| compound | symmetry | functional | mean distance from Re to its 3 nearest neighbours [Å] |
|---|---|---|---|
| Re2SbS2 | P2_1/m | DFT-PBE | 2.361 |